{"formula": "Mn4BrClI10", "sg": "Imm2, no. 44", "xc": "hybrid DFT (HSE06)", "largest single-site spin moment (m_max) [μ_B]": 4.275}
{"formula": "(110) Co2NiAg surface", "sg": "P4mm, no. 99", "case": "5.5 Å thin film", "xc": "DFT-PBEsol", "WF [eV]": 4.8}
{"formula": "Sc3ZnO", "sg": "P63/m", "xc": "optB88-vdW", "average DOS within approximately ±0.4 eV of the Fermi level [states/eV per atom]": 0.857}
{"formula": "Ni4ZnO5", "sg": "Immm", "case": "(001) surface, 7.3 Å film", "xc": "DFT-PBEsol", "remark": "not the ground state; doubtful", "surface energy [J/m^2]": 1.3}
{"formula": "SrLaSi3", "sg": "Cmcm", "case": "(001) surface, 14.1 Å film", "xc": "PET-MAD-S 1.6 (machine-learned potential)", "surface energy [J/m^2]": 0.7}
{"formula": "K2CuO2", "case": "(110) surface slab, ~11 Å thick, indexed on the ordered crystal's axes, outermost Cu replaced by Hg", "xc": "DFT (LDA)", "average DOS within approximately ±0.2 eV of the Fermi level [states/eV per atom]": 0.489, "near-E_F spin polarization [%]": -97.18, "largest single-site spin moment (m_max) [μ_B]": 0.323}
{"formula": "Ta6W5Al", "sg": "Immm, no. 71", "xc": "PET-OMat-S (machine-learned potential)", "formation energy per atom [eV/atom]": -0.1}
{"formula": "(101) Zr5AlPb2 surface", "sg": "I4/mcm, no. 140", "case": "9.9 Å thin film", "xc": "DFT (r2SCAN)", "average DOS within approximately ±0.2 eV of the Fermi level [states/eV per atom]": 0.989}
{"formula": "(10-10) Mn2Rh3Sb surface", "sg": "P-3m1, no. 164", "case": "7.5 Å thin film", "xc": "SevenNet-0 (machine-learned potential)", "surface energy [J/m^2]": 1.6}
{"formula": "YScAg4", "sg": "Cmmm, no. 65", "xc": "DFT-PBEsol", "average DOS within approximately ±0.2 eV of the Fermi level [states/eV per atom]": 0.412, "VRH shear modulus G [GPa]": 36.66, "polycrystalline Young's modulus (Hill) [GPa]": 97.53, "Poisson's ratio (Hill)": 0.330, "polycrystalline longitudinal sound velocity [km/s]": 4.221, "aggregate shear-wave velocity V_S [km/s]": 2.125}
{"formula": "GaAl3PAs3", "sg": "Pmm2, no. 25", "case": "neutral arsenic-site vacancy (V_As) (next to 4 Al), calculated in a cell of 32 atoms", "xc": "SCAN", "total magnetization of the cell [μ_B]": 1, "largest single-site spin moment (m_max) [μ_B]": 0.087}
{"formula": "CsLiCu2Br4", "sg": "I222", "case": "(010) surface, 12.5 Å film", "xc": "HISS+SOC", "ionization potential [eV]": 7.1}
{"formula": "BaSrAg4Sn2S4Se4", "sg": "P2, no. 3", "xc": "hybrid DFT (HSE06)", "volume per atom [A^3/atom]": 26}
{"formula": "(001) ScHf4N4 surface", "sg": "I4/m, no. 87", "case": "9.0 Å thin film", "xc": "PET-OMat-S (machine-learned potential)", "surface energy [J/m^2]": 1.3}
{"formula": "SbPS4", "sg": "C2221", "xc": "SevenNet-l3i5+D3(BJ) (machine-learned potential)", "formation energy per atom [eV/atom]": -0.3}
{"formula": "Ti2NbCo", "sg": "P4/mmm", "case": "(110) surface, 8.5 Å film", "xc": "DFT (r2SCAN)", "nearest-neighbor distance averaged over all atoms [angstrom]": 2.527, "extent of the slab's atomic coordinates along the surface normal [angstrom]": 6.401, "shortest nearest-neighbor distance [angstrom]": 2.379}
{"formula": "SnGeSi4", "sg": "I-4m2, no. 119", "case": "neutral germanium-on-tin antisite (Ge_Sn), 30-atom cell, μ_i = μ_i(pure element)", "xc": "DFT-PBEsol", "formation enthalpy [eV]": -0.4}
{"formula": "V2Fe3Si", "sg": "P63/mmc, no. 194", "case": "titanium atom occupying a vanadium lattice site (Ti_V), 1 out of 12", "xc": "DFT (r2SCAN)", "remark": "doubtful: the cells may be in different spin or electronic states, so their differences needn't come from the stated change", "near-E_F spin polarization [%]": 28.76, "total magnetization of the cell [μ_B]": 33.97, "largest single-site spin moment (m_max) [μ_B]": 2.079}
{"formula": "Zn3TeS2", "sg": "Cmc21, no. 36", "xc": "hybrid DFT (HSE06)", "computed bandgap [eV]": 2.9}
{"formula": "MnFeAl2", "sg": "I-4m2, no. 119", "case": "neutral aluminum-site vacancy (V_Al) (site 1 of 2), 36-atom cell, μ_i = μ_i(pure element)", "xc": "DFT (r2SCAN)", "formation enthalpy [eV]": 2.0}
{"formula": "Ti3WSi8", "sg": "C222", "case": "Ge substituting for Si (next to 9 Si, 4 Ti and 1 W), 1 in 16", "xc": "MACE-MPA-0 (machine-learned potential)", "substitutional energy [eV]": 0.4}
{"formula": "Ba2N2At", "sg": "C2/c, no. 15", "xc": "DFT-PBEsol", "volume per atom [A^3/atom]": 27}
{"formula": "(110) TaNi2Ga surface", "sg": "Fm-3m, no. 225", "case": "10.4 Å thin film", "xc": "SCAN+rVV10", "average DOS within approximately ±0.2 eV of the Fermi level [states/eV per atom]": 0.605}
{"formula": "NaBiTi2O6", "sg": "P4mm, no. 99", "case": "germanium atom occupying a bismuth lattice site (Ge_Bi), 1 out of 4", "xc": "DD-r2SCANH", "computed maximum gap around the Fermi energy [eV]": 2.832, "computed E_LUMO − E_HOMO [eV]": 2.832, "total magnetization of the cell [μ_B]": 1, "largest single-site spin moment (m_max) [μ_B]": 0.210, "lab value": "undoped Na0.5Bi0.5TiO3 (alloy, R3c): optical gap = 3.03 eV (ceramic, direct-gap Tauc plot, UV-visible Tauc plot)"}